First-principles data

compound; space group; system; method; remark; result
La₂Rh₃Ge (lanthanum rhodium germanide); P6₃/mmc; -; PBEsol+DMFT; -; "largest local d moment surviving at long times in the paramagnet 0.051 μB; largest equal-time local magnetic moment of any d shell 1.221 μB; quasiparticle mass enhancement 1.070"
Y₂AuSi₂ (yttrium gold silicide); -; slab model of the (100) surface, about 10 Å thick (on the ordered crystal's own axes), with La for the outermost Y; PBEsol; -; electron work function 2.6 eV
Zn2Si3O8; C2/m; S substituting for O (site 1 of 4), 1 in 24; PBEsol; -; ΔE_sub 3.1 eV
ordered VPtS₀.₅Se₃.₅; Pm; -; LDA; -; "electronic density of states near the Fermi level (within about 0.4 eV) 0.527 states/eV per atom; degree of spin polarisation around EF 37.83 %; highest spin magnetic moment among all atomic sites 0.867 μB"
Ta₄SnC₂P; -; slab model of the (112̄0) surface, about 8 Å thick (on the ordered crystal's own axes), with Si for the outermost Sn; HSE03; -; computed band-gap energy 0.0 eV
Al₂AsBi(110); I4̄2d; 4.3 Å film; MS0; -; E_vac − E_VBM 5.3 eV
SrPdSb (strontium palladium antimonide); P6₃/mmc; -; PET-OMat-S (machine-learned potential); -; "G_Hill 17.73 GPa; Hill-averaged Young's modulus 47.95 GPa; single-crystal elastic constant C11 105.2 GPa; single-crystal elastic constant C12 76.10 GPa; single-crystal elastic constant C13 34.80 GPa; single-crystal elastic constant C33 50.31 GPa"
YCu₆Ge₂ (yttrium copper germanide); P4/mmm; neutral boron interstitial defect, 36-atom cell; r²SCAN; -; electronic density of states near the Fermi level (within about 0.4 eV) 0.310 states/eV per atom
NaCl-type cerium monoantimonide(001); -; 12.5 Å film; PBEsol; -; "average nearest-neighbour interatomic distance 3.096 Å; geometric slab thickness excluding atomic radii 9.605 Å; minimum atomic pair distance r_min 3.062 Å"
V-W-Sn compound VWSn; I4/mmm; (110) surface, 8.9 Å film; HSE06; doubtful; electron work function 4.7 eV
Nb10LiGa7; P1; middle pair; PBEsol; -; electronic density of states near the Fermi level (within about 0.4 eV) 0.578 states/eV per atom
Hf₆Zr₂N (hafnium zirconium nitride); Fm3̄m; -; PBEsol; -; electronic density of states near the Fermi level (within about 0.4 eV) 1.028 states/eV per atom